gamma-nickel(II) orthosilicate by r²SCAN → mean electron mass 1.27 electron masses
In2S3 (R-3c), +1.8% shear strain between [11-20] and [1-100] by PBEsol → mean electron mass 0.07 electron masses
Y2S2Te (I4/mmm, tetragonal) by r2SCAN+SOC → mean electron mass 0.28 electron masses
F (Pbca) by r2SCAN+D3(BJ) (remark: doubtful: it relaxed to a cell whose proportions differ from the given one's by over 8%) → mean electron mass 2.42 electron masses
YScSe3 (P21/m, monoclinic) by HSE06 → mean electron mass 0.75 electron masses
Sc3IrO6 (R-3) by PBEsol (remark: doubtful) → mean electron mass 2.56 electron masses
SnBrI (Pnma, orthorhombic), +1.5% biaxial strain in the (001) plane by r2SCAN+rVV10 → mean electron mass 0.44 electron masses
GaLaN2 (P3121, trigonal), -2.4% uniaxial strain along [0001] by HSE06 → mean electron mass 0.98 electron masses
pyrite-type SiN2, -2.4% biaxial strain in the (001) plane by PBEsol → mean electron mass 0.68 electron masses
titanite-type CaGe2O5 (C2/c, monoclinic), at 4 GPa by PBEsol → mean electron mass 0.35 electron masses
GeP2O6F2 (P-3), on the lattice of SnP2O6F2 by r2SCAN+D3(BJ) → mean electron mass 0.84 electron masses
C2Cl6Zn (P21/c, monoclinic), at 2 GPa by LDA → mean electron mass 1.01 electron masses
HgPb2S2Br2 (C2/m, monoclinic) by LDA (remark: doubtful: it relaxed to a cell whose proportions differ from the given one's by over 8%) → mean electron mass 0.32 electron masses
Ga2Se3S2 (Cm, monoclinic) by LDA (remark: doubtful) → mean electron mass 0.23 electron masses
ordered Ga0.2Al0.8As0.2Sb0.8 (Imm2, orthorhombic), at 3 GPa by r²SCAN → mean electron mass 0.17 electron masses
ordered SrS0.8Se0.2 (C2/m, monoclinic) by r²SCAN (remark: doubtful) → mean electron mass 0.41 electron masses
C2Br3N (P21/c), at 1.5 GPa by HSE06+D3(BJ) → mean electron mass 2.05 electron masses
GaBa2O3Br (P4/nmm, tetragonal) by HSE06 → mean electron mass 0.37 electron masses
B8 barium monoxide, -3% biaxial strain in the (10-10) plane by LDA → mean electron mass 0.50 electron masses [measured: unstrained BaO (phase not stated): electron mass 0.59 m_e (600 K, Hall mobility)]
C4H11NO2Se (Pmn21), on the lattice of C4H11NO2S by HSE06+D3 → mean electron mass 0.99 electron masses
SnAu2SrSe4 (I222, orthorhombic) by HLE17 (remark: doubtful) → mean electron mass 0.66 electron masses
C2N4O4S3 (C2/c, monoclinic), at 1.5 GPa by HSE06+D3(BJ) (remark: doubtful: the k-points may have missed a band edge, or a crossing of bands) → mean electron mass 2.95 electron masses
Lu2SSe2 (Immm, orthorhombic), +2% uniaxial strain along [001], other dimensions held by r²SCAN → mean electron mass 0.40 electron masses
Hg2PdK2Cl8 (C2/m, monoclinic), -1.5% biaxial strain in the (100) plane by r²SCAN (remark: doubtful) → mean electron mass 1.68 electron masses
Ti2SnSrO6 (R3, rhombohedral), at 4 GPa by TM (remark: doubtful) → mean electron mass 3.55 electron masses
CoTeBr (P3m1, trigonal) by r2SCAN+rVV10 → mean electron mass 1.76 electron masses
Cd3PbSSe3 (P3m1, trigonal) by MS0 → mean electron mass 0.28 electron masses
CdLaPS (R-3m, rhombohedral), on the lattice of LaZnPS by PBEsol → mean electron mass 0.25 electron masses
Tl2MgBr2Cl2 (I4/mmm) by r²SCAN → mean electron mass 0.47 electron masses
ordered Cs0.5Rb0.5O (C2/c, monoclinic) by LAK → mean electron mass 1.15 electron masses
VRbCl6 (C2/m, monoclinic) by sX-LDA (remark: doubtful) → mean electron mass 2.15 electron masses
Ag4SiCS6 (Pm) by OFR2 (remark: doubtful) → mean electron mass 0.41 electron masses